Calculated properties

- BAl2As2Sb (Pm, #6): B1WC calculated band gap 1.7 eV
- ordered Zn0.25Cd0.75S0.25Se0.5Te0.25 (Cm, #8), uniaxial strain ε = +1% along [010]: GLLB-SC calculated band gap 1.2 eV
- ordered SrLuCuSe1.5S1.5 (Cm, #8), uniaxial strain ε = +1.5% along [010]: HSE03+SOC calculated band gap 1.9 eV
- RhAlBr6 (C2): HSE06+D3 calculated band gap 3.0 eV
- ordered W0.5Mo0.5S1.5Se0.5 (P3m1, #156): HSE06+D3(BJ) calculated band gap 1.1 eV
- ordered Cs0.5Rb0.5KZnO2 (Amm2, #38): DSH+SOC calculated band gap 5.1 eV
- ordered Mg0.25Cd0.25Zn0.5Te (R3m, #160): r²SCAN+D4 calculated band gap 1.6 eV
- K4H2ClBr (P2/m, #10): r2SCAN calculated band gap 4.1 eV
- Hf3Si (Pm-3m): HSEsol calculated band gap 0.0 eV
- AlBNP (Pmc21, #26): HSE06 calculated band gap 1.7 eV
- ordered Ni2Sn0.5Si0.5O4 (F-43m, #216), at 4 GPa: r²SCAN+rVV10 calculated band gap 1.9 eV
- Cs2AgTaSe4 (Fddd, #70), uniaxial strain ε = -1% along [010]: HSE06 calculated band gap 3.0 eV